Calculated properties

## oxygen interstitial near the heterointerface of an amorphous Hf₀.₅Zr₀.₅O₂ film on amorphous SiO₂, 1.2 Å into the amorphous Hf0.5Zr0.5O2 from interface 1, bonded to 3 Zr at charge +1, bonded to 3 Zr at charge -2
HSE06 results
remark: one site in one model; the glass itself may hold the carrier; includes a wider rearrangement of the stack; the defect moves or rebonds away from this site; not converged with the cell's size; this method missed its lab check
Et − Ev (+1/0), a-Hf₀.₅Zr₀.₅O₂: 0.09 eV
separation between the amorphous Hf₀.₅Zr₀.₅O₂ conduction-band edge and the +1/0 trap level, EC − Et: 5.22 eV
Et − Ev (+1/0), a-SiO₂: 0.85 eV
separation between the amorphous SiO₂ conduction-band edge and the +1/0 trap level, EC − Et: 6.62 eV